alpha-tin monoselenide, H_i defect, under the most favorable growth conditions for the defect by r²SCAN+rVV10 with HSE06 band edges -> energy of defect formation with the Fermi level at the gap centre 1.57 eV
ErMoO4F (P2_1/c, #14), Co_Mo defect, under the most favorable growth conditions for the defect by r²SCAN with HSE06 band edges -> energy of defect formation with the Fermi level at the gap centre 4.24 eV
Sr2MgH6 (P-3m1, #164), V_H defect, in equilibrium with the competing phases the host would decompose into by r²SCAN with HSE06 band edges -> energy of defect formation with the Fermi level at the gap centre 0.08 eV
silicon disulfide (SiS2) (P2_1/c, #14), P_Si defect, under the most favorable growth conditions for the defect by r²SCAN+rVV10 with HSE06 band edges -> energy of defect formation with the Fermi level at the gap centre 0.69 eV
Cu3SbS4 (Pmn2_1, #31), Cu_i defect, under the most favorable growth conditions for the defect by r²SCAN with HSE06 band edges (remark: further charges may be stable) -> energy of defect formation with the Fermi level at the gap centre 2.66 eV
aktashite (Cu6Hg3As4S12), N_S defect, Wyckoff position 9b at (0.11, 0.34, 0.72), most favourable chemical potential limit for the defect by r²SCAN with HSE06 band edges -> energy of defect formation with the Fermi level at the gap centre 2.45 eV
Mg2ZnP2 (P3m1, #156), Zn_P defect, 1a position (0, 0, 0.61), optimal growth conditions for forming this defect by r²SCAN with HSE06 band edges (remark: further charges may be stable) -> energy of defect formation with the Fermi level at the gap centre 2.25 eV
SrAgSF (P4/nmm), Li on Sr's site, in the growth that favours it most by r²SCAN with HSE06 band edges (remark: The perfect crystal gains by a distortion that a defect or a carrier set off in another calculation, so it is probably unstable at 0 K, and these numbers are for the undistorted form) -> energy of defect formation with the Fermi level at the gap centre 0.54 eV
Zn2Si2AsP3 (C2, #5), Li_Zn defect, under the most favorable growth conditions for the defect by r²SCAN with HSE06 band edges -> energy of defect formation with the Fermi level at the gap centre 0.45 eV
GaPSeS3 (P1, #1), V_Se defect, under the most favorable growth conditions for the defect by r²SCAN with HSE06 band edges -> energy of defect formation with the Fermi level at the gap centre 1.51 eV
Ra2SrSe3 (P-3m1, #164), K_Ra defect, under the most favorable growth conditions for the defect by r²SCAN+rVV10 with HSE06 band edges (remark: further charges may be stable) -> energy of defect formation with the Fermi level at the gap centre -0.14 eV
Hg2(AsO4)F (C2/c), interstitial O, in equilibrium with the phases into which the crystal would decompose by r²SCAN with HSE06 band edges -> energy of defect formation with the Fermi level at the gap centre 2.42 eV
La2MgZnTe5 (Cmc2_1, #36), V_Mg defect, under the most favorable growth conditions for the defect by r²SCAN+rVV10 with HSE06 band edges (remark: further charges may be stable) -> energy of defect formation with the Fermi level at the gap centre 0.81 eV
Sc2SeS2 (Immm, #71), F_S defect, under the most favorable growth conditions for the defect by r²SCAN with HSE06 band edges -> energy of defect formation with the Fermi level at the gap centre 0.37 eV
Pr2MoB2O9 (P-1, #2), Mg_Pr defect, Wyckoff position 2i (0.13, 0.42, 0.31), at the chemical potential limit that most favours the defect by r²SCAN with HSE06 band edges -> energy of defect formation with the Fermi level at the gap centre 1.86 eV
skutterudite Co2Ge3S3 (R-3, #148), As_S defect, Wyckoff position 18f (0.05, 0.45, 0.1), at the chemical potential limit most favorable to the defect by r²SCAN with HSE06 band edges -> energy of defect formation with the Fermi level at the gap centre -0.10 eV
Sc2CF2 (P-3m1), N on C's site, in the growth that favours it most by r²SCAN+rVV10 with HSE06 band edges (remark: further charges may be stable) -> energy of defect formation with the Fermi level at the gap centre -0.84 eV
Bi3GaS6 (Cmc21), S vacancy, site 8b at 0.16 0.03 0.29, in the growth that favours it most by r²SCAN+rVV10 with HSE06 band edges (remark: further charges may be stable) -> energy of defect formation with the Fermi level at the gap centre 0.18 eV
Cu2HgSiTe3Se (Cm, #8), V_Se defect, under the most favorable growth conditions for the defect by r²SCAN+rVV10 with HSE06 band edges -> energy of defect formation with the Fermi level at the gap centre 1.57 eV
alpha-La2W2O9, V_O defect, Wyckoff position 2i (0.18, 0.53, 0.9), at the chemical potential limit that most favours the defect by r²SCAN with HSE06 band edges (remark: further charges may be stable) -> energy of defect formation with the Fermi level at the gap centre -1.00 eV
Sr2TiO3F2 (P4/nmm, #129), V_O defect, Wyckoff position 4f (0.75, 0.25, 0.29), growth conditions most favorable for the defect by r²SCAN with HSE06 band edges (remark: further charges may be stable) -> energy of defect formation with the Fermi level at the gap centre -0.97 eV
In2MoO6 (P4_2/mnm, #136), V_Mo defect, under the most favorable growth conditions for the defect by r²SCAN with HSE06 band edges (remark: further charges may be stable) -> energy of defect formation with the Fermi level at the gap centre 8.31 eV
Cs(NH3)NH2 (Pnma, #62), Ca_Cs defect, in equilibrium with the competing phases the host would decompose into by r²SCAN with HSE06 band edges -> energy of defect formation with the Fermi level at the gap centre 0.46 eV
ZnBe2S3 (Fdd2, #43), Zn_Be defect, 8a position (0, 0, 0.5), optimal growth conditions for forming this defect by r²SCAN with HSE06 band edges -> energy of defect formation with the Fermi level at the gap centre 0.03 eV